Simulation summary

## ordered TiGe0.5Si1.5 (C2)
r2SCAN meta-GGA results
DOS within ~0.4 eV of E_F: 0.326 states/eV per atom

## V2AlC MAX phase, substitutional zinc impurity at the aluminum site, 1 in every 8 substituted
DFT (PBEsol) results
DOS within ~0.4 eV of E_F: 0.553 states/eV per atom

## hcp Cu
DFT (PBE) results
DOS within ~0.4 eV of E_F: 0.315 states/eV per atom

## CSi7 (P-4m2)
LAK results
DOS within ~0.4 eV of E_F: 0.023 states/eV per atom

## ordered CdS0.5Se0.5 (R-3m), neutral selenium vacancy, 28-atom host supercell
PBE+D3 results
DOS within ~0.4 eV of E_F: 0.123 states/eV per atom

## Fe8CN (Fm-3m), substitutional nickel impurity at the iron site (14-fold site), x_Ni = 12.5%
DFT (PBEsol) results
DOS within ~0.4 eV of E_F: 0.910 states/eV per atom
spin polarization P close to the Fermi level: -24.97 %
total magnetization of the cell: 16.31 Bohr magnetons
largest on-site spin moment: 2.942 Bohr magnetons

## PtNi6 (R-3m), Pd substituting for Ni (site 3 of 3), 16.7% Pd
DFT (PBEsol) results
DOS within ~0.4 eV of E_F: 1.477 states/eV per atom
spin polarization P close to the Fermi level: -62.04 %
total magnetization of the cell: 3.799 Bohr magnetons
largest on-site spin moment: 0.755 Bohr magnetons

## tin germanide SnGe5 (P3m1), neutral tin antisite on the germanium site (site 2 of 5), 24-atom host supercell
DFT (PBE) results
DOS within ~0.4 eV of E_F: 0.085 states/eV per atom

## MnP-type PdGe, substitutional aluminum impurity at the germanium site, 1 in every 16 substituted
DFT (PBEsol) results
DOS within ~0.4 eV of E_F: 0.272 states/eV per atom

## barium scandium silicide BaSc4Si3 (P4/mmm)
DFT (PBEsol) results
DOS within ~0.4 eV of E_F: 0.773 states/eV per atom

## ordered Hf1.75Ti0.25CN (Pmm2), neutral carbon vacancy (next to 4 Hf and 2 Ti), 32-atom host supercell
DFT (PBE) results
DOS within ~0.4 eV of E_F: 0.260 states/eV per atom

## titanium chromium carbide TiCrC2 (R-3m), neutral titanium antisite on the chromium site, 28-atom host supercell
DFT (PBEsol) results
DOS within ~0.4 eV of E_F: 0.507 states/eV per atom

## rhombohedral Sb
LAK results
remark: doubtful
DOS within ~0.4 eV of E_F: 0.180 states/eV per atom

## ordered Hf0.6Zr0.4N (C2/m), substitutional titanium impurity at the zirconium site, 1 in every 6 substituted
r2SCAN meta-GGA results
DOS within ~0.4 eV of E_F: 0.317 states/eV per atom

## VOBr, Cl substituting for O in a sheet, 12.5% Cl
DFT (PBEsol) results
DOS within ~0.4 eV of E_F: 0.722 states/eV per atom
spin polarization P close to the Fermi level: 97.97 %
total magnetization of the cell: 17 Bohr magnetons
largest on-site spin moment: 1.607 Bohr magnetons

## WAl5 (P6322), Si substituting for Al (site 2 of 3), 1 in 30
r2SCAN meta-GGA results
DOS within ~0.4 eV of E_F: 0.196 states/eV per atom

## BaFeNiAl9 intermetallic (P-6m2), neutral nickel self-interstitial, 24-atom host supercell
DFT (PBEsol) results
DOS within ~0.4 eV of E_F: 0.311 states/eV per atom

## L10 PdPt, neutral platinum antisite on the palladium site, 32-atom host supercell
DFT (PBEsol) results
remark: doubtful
DOS within ~0.4 eV of E_F: 1.519 states/eV per atom

## ScTaPd6 intermetallic (P4/mmm)
DFT (PBEsol) results
remark: doubtful
DOS within ~0.4 eV of E_F: 0.208 states/eV per atom

## P (Cmce), sulfur at a substitutional site, 1 in every 24 substituted
r2SCAN+rVV10 results
DOS within ~0.4 eV of E_F: 0.141 states/eV per atom

## CaZn2AsBi (P3m1), neutral zinc vacancy (4-fold site), 30-atom host supercell
DFT (PBE) results
DOS within ~0.4 eV of E_F: 0.171 states/eV per atom

## NbWS3Se (P3m1), neutral Se vacancy, 24-atom cell
optB88-vdW results
DOS within ~0.4 eV of E_F: 0.273 states/eV per atom

## zirconium tantalum nitride ZrTaN2 (P-6m2), substitutional titanium impurity at the zirconium site, 1 in every 9 substituted
DFT (PBE) results
DOS within ~0.4 eV of E_F: 0.365 states/eV per atom

## CaHfNi10 (P6/mmm), Cd substituting for Ni (site 1 of 3), 3.33% Cd
DFT (PBEsol) results
DOS within ~0.4 eV of E_F: 1.069 states/eV per atom
spin polarization P close to the Fermi level: -20.48 %
largest on-site spin moment: 0.281 Bohr magnetons